DFT results

formula	case	theory	remark	piezoelectric constant d33,f of a clamped film (along its normal) [pm/V]
wurtzite GaN alloyed with Zn and Ti at 8.33% and 8.33% of the cation sites, respectively	(0001) film at 0% biaxial strain, one quasi-random Ga40Zn4Ti4N48 cell, single domain	r²SCAN	the same calculation in r2SCAN+rVV10 missed its lab check	2.34